DFT results

Calculations on trigonal Ni3Sr2 [P-3m1, no. 164] with r2SCAN yield a net spin moment of 0.12 μ_B/atom.
Calculations on hexagonal Os3Mn3Si2P [P-62m, no. 189] with r2SCAN yield a net spin moment of 1.39 μ_B/atom.
Calculations on tetragonal La4AsP2 [I-42d, no. 122] with r2SCAN yield a net spin moment of 0.00 μ_B/atom.
With r2SCAN, we obtain for rhombohedral NbPaN2 [R-3m, no. 166] a net spin moment of 0.00 μ_B/atom.
Calculations on triclinic Al2BiSbO6 [P-1, no. 2] with r²SCAN+rVV10 yield a net spin moment of 0.00 μ_B/atom.
Calculations on triclinic MnBa4O5 [P-1, no. 2] with r²SCAN+U yield a net spin moment of 0.00 μ_B/atom.
With r²SCAN+rVV10, we obtain for Ba2(C2O4)F2 [C2/m] a net spin moment of 0.00 μ_B/atom.
With r²SCAN+U, we obtain for monoclinic MnMgNa2O4 [P2/m, no. 10] a net spin moment of 0.00 μ_B/atom.
With r2SCAN, we obtain for hexagonal U5N4S [P63/mmc, no. 194] (remark: the magnetic order is undecided) a net spin moment of 0.29 μ_B/atom.
Calculations on Cs2LiScI6 [Fm-3m] with r²SCAN+rVV10 yield a net spin moment of 0.00 μ_B/atom.
Calculations on RbAu(IO3)4 [C2] with r²SCAN+rVV10 yield a net spin moment of 0.00 μ_B/atom.
With r²SCAN+U, we obtain for triclinic Mn3La3Ca2O12 [P1, no. 1] a net spin moment of 0.50 μ_B/atom.
Calculations on RbCrH3 [P63/mmc] with r2SCAN yield a net spin moment of 0.00 μ_B/atom.
Calculations on orthorhombic CaCs2Cl4 [Pbam, no. 55] with r²SCAN+rVV10 yield a net spin moment of 0.00 μ_B/atom.
Calculations on hexagonal Al3IrSc3Si2 [P-62m, no. 189] with PBE yield a net spin moment of 0.00 μ_B/atom.
With r2SCAN, we obtain for tetragonal Be3Os [I4/mmm, no. 139] a net spin moment of 0.00 μ_B/atom.
With r²SCAN+rVV10, we obtain for tetragonal MnUSiO [P4/nmm, no. 129] a net spin moment of 0.00 μ_B/atom.
With HSE06, we obtain for MgSO4 [P-43m] a net spin moment of 0.00 μ_B/atom.
Calculations on delafossite PdCoO2 with r²SCAN+U yield a net spin moment of 0.00 μ_B/atom.
With rev-vdW-DF2, we obtain for monoclinic S2N2 [P21/c, no. 14] a net spin moment of 0.00 μ_B/atom.
With PBE, we obtain for tetragonal Pd5Mn2Ge [P4/mmm, no. 123] a net spin moment of 0.00 μ_B/atom.
With r²SCAN+rVV10, we obtain for orthorhombic Bi2La [Pnnm, no. 58] a net spin moment of 0.00 μ_B/atom.
With r2SCAN, we obtain for monoclinic KTcO5P [C2/m, no. 12] a net spin moment of 0.00 μ_B/atom.
Calculations on orthorhombic PtSmGe [Pnma, no. 62] with PBE (remark: 4f moments left out) yield a net spin moment of 0.00 μ_B/atom.
With r2SCAN, we obtain for NbRhAs [Pnma] a net spin moment of 0.00 μ_B/atom.
Calculations on Cs4TlSbCl12 [P4/mmm] with r²SCAN+rVV10 yield a net spin moment of 0.00 μ_B/atom.
Calculations on rhombohedral IrOs8Re [R3m, no. 160] with r2SCAN yield a net spin moment of 0.00 μ_B/atom.
With r²SCAN+rVV10, we obtain for ZnInSbTe [Pmn21] a net spin moment of 0.00 μ_B/atom.
With r²SCAN+D4, we obtain for rhombohedral GeTe [R-3m, no. 166] a net spin moment of 0.00 μ_B/atom.
Calculations on rhombohedral Cd3Cu2P10 [R3m, no. 160] with r2SCAN yield a net spin moment of 0.00 μ_B/atom.
Calculations on rhombohedral Ta2CN2 [R-3m, no. 166] with r²SCAN+rVV10 yield a net spin moment of 0.00 μ_B/atom.
With r2SCAN, we obtain for β-CaB2H8 [P42/m, no. 84] a net spin moment of 0.00 μ_B/atom.